Computed values

Within DFT (PBEsol), BeZnGe$_2$As$_4$ (I-4) is found to have a cell parameter a of 5.516 Å, a c of 11.04 Å, a crystal density of 5.133 g/cc, an average nearest-neighbour interatomic distance of 2.326 Å and an average distance between Ge and its 4 nearest neighbours of 2.445 Å.
Within r2SCAN meta-GGA, SrNiCuSi (P-6m2) is found to have a ΔE$_f$ of -0.41 eV/atom.
Within r2SCAN meta-GGA, P incorporated on the Si sublattice (P$_{\mathrm{Si}}$) (next to 2 C) in Si$_4$C (I4$_1$/amd) (substituted fraction x = 1/40) is found to have an electronic density of states near the Fermi level (within about 0.4 eV) of 0.102 states/eV per atom.
Within HSE06 hybrid DFT, a neutral Rh vacancy (V$_{\mathrm{Rh}}$) in YRhPt (Imma) (supercell size: 36 atoms, reference: pure elements) (remark: doubtful: it includes the strain energy of another functional's geometry) is found to have a formation energy of 2.20 eV.
Within r2SCAN meta-GGA, Mo incorporated on the Ta sublattice (Mo$_{\mathrm{Ta}}$) (site 3 of 3) in Ta$_3$WO$_6$ (R3) (substituted fraction x = 1/12) (remark: doubtful: the cells may differ in a second way, such as a distortion that only some of them made, so their differences needn't come from the stated change) is found to have an electronic density of states near the Fermi level (within about 0.4 eV) of 0.305 states/eV per atom.
The (010) surface of PtAg3 (C2/m) (4.2 Å film) was studied in DFT-LDA, where its calculated band gap equals 0.00 eV.
Within DFT (PBEsol), a (10-10)-oriented film of Co$_3$AuSn$_2$ (approximately 11 Å thick, indexed in the ordered unit cell, with Bi on the outermost Sn sites) is found to have an electronic density of states near the Fermi level (within about 0.2 eV) of 1.052 states/eV per atom, a spin polarization near E$_F$ of -39.13 % and a highest spin magnetic moment among all atomic sites of 1.332 μB.
the β-RbCrCl$_3$(100) surface (C2/m) (12.0 Å slab) was studied in SOGGA (remark: not the ground state), where its conduction band minimum below the vacuum level equals 3.10 eV.
Within optB88-vdW, a neutral Au vacancy (V$_{\mathrm{Au}}$) in Ba$_8$Au$_2$AgP (P2/m) (simulation box of 24 atoms) is found to have an electronic density of states near the Fermi level (within about 0.4 eV) of 1.002 states/eV per atom.
the TiVC(110) surface (I4$_1$md) (8.5 Å slab) was studied in r2SCAN meta-GGA, where its vacuum work function equals 4.20 eV.
Within r2SCAN meta-GGA, a neutral Ti vacancy (V$_{\mathrm{Ti}}$) in a sheet of ordered Zr$_{0.25}$Ti$_{0.75}$Te$_2$ (simulation box of 36 atoms) is found to have a separation of the outermost nuclei along the surface normal of 3.513 Å, a mean outward displacement of first-shell atoms from the defect site of 0.081 Å and a largest atomic shift in the host crystal of 0.154 Å.
Within DFT (PBEsol), the (110) surface of TiMnRuSn (F-43m) (6.5 Å film) is found to have a vacuum work function of 4.48 eV.
UCoGa$_5$ (P4/mmm) was studied in rVV10, where its electronic density of states near the Fermi level (within about 0.4 eV) equals 1.039 states/eV per atom.
The neutral O interstitial (O$_{\mathrm{i}}$) in CrPd$_3$ (Fmmm) (simulation box of 32 atoms) was studied in r2SCAN meta-GGA, where its largest atomic shift in the host crystal equals 0.258 Å.
Within DFT-LDA, the Ca$_3$Pt$_4$Ga$_2$(001) surface (C2/m) (16.9 Å slab) (remark: doubtful: it includes the strain energy of another functional's geometry) is found to have a surface energy of 1.14 J m⁻².
The (111) surface of Rb2ZrBr6 (Fm-3m) (12.3 Å film) was studied in r2SCAN+rVV10, where its E$_{vac}$ − E$_{VBM}$ equals 6.60 eV.